Simulation summary

Q: What does a mean-field microkinetic model on RPBE//rev-vdW-DF2 (worse than guessing on published processes) give for thermal ALD of Ni2Si on Ni-terminated δ-Ni2Si(100) (axes b < a < c) from Ni(dmap)2, then SiH2Cl2 (doses: 10 Pa for 2 s then 100 Pa for 10 s, with 5 s purges, dmap: 1-dimethylamino-2-propoxide) (remark: this model missed its lab check; growth from the precursor alone may be false; the model has no sink for the precursor's carbon, so any that stays limits growth; some by-products' volatility is assumed; no growth of Ni2Si; that may be false, as this functional puts deposition too far uphill)?
A: The net Ni growth per cycle (100 °C) is 0.00 atoms/nm², the net Si growth per cycle (100 °C) is 0.00 atoms/nm², the net Ni growth per cycle (300 °C) is 0.024 atoms/nm², the net Si growth per cycle (300 °C) is 0.024 atoms/nm², the net Ni growth per cycle (400 °C) is 0.056 atoms/nm² and the net Si growth per cycle (400 °C) is 0.059 atoms/nm².

Task: estimate the a mean-field microkinetic model on rev-vdW-DF2 (worse than guessing on published processes) result for thermal ALD of NiSi2 on Si-terminated NiSi2(111) from Ni(Me-amd)2, then Si2Cl6, then H2 (doses: 10 Pa for 2 s then 100 Pa for 10 s then 100 Pa for 10 s, with 5 s purges, Me-amd: N,N'-dimethylacetamidinate) (remark: this model missed its lab check; growth from the precursor alone may be false; the precursor already loosens a ligand as it lands; the model has no sink for the precursor's carbon, so any that stays limits growth; saturation is unsure, as dense layers rebuild the surface; self-limited growth, off the film's composition, with solid C favoured; not yet steady).
Answer: net Ni growth per cycle (300 °C) 0.53 atoms/nm² and net Si growth per cycle (300 °C) 0.023 atoms/nm²

Task: estimate the a mean-field microkinetic model on r2SCAN+rVV10//rev-vdW-DF2 (worse than guessing on published processes) result for NiSi thermal ALD on Ni/Si-terminated NiSi(111) using sequential pulses of NiCl2(TMEDA), Si2Cl6 and H2 (doses: 10 Pa for 2 s then 100 Pa for 10 s then 100 Pa for 10 s, with 5 s purges, tmeda: tetramethylethylenediamine) (remark: this model missed its lab check; growth from the precursor alone may be false; the model has no sink for the precursor's carbon, so any that stays limits growth; some by-products' volatility is assumed; the precursor may be bound too weakly, as this method favours another spin; self-limited growth, off the film's composition).
Answer: net Ni growth per cycle (300 °C) 0.74 atoms/nm², net Si growth per cycle (300 °C) 0.37 atoms/nm², net Ni growth per cycle (400 °C) 1.0 atoms/nm² and net Si growth per cycle (400 °C) 0.51 atoms/nm²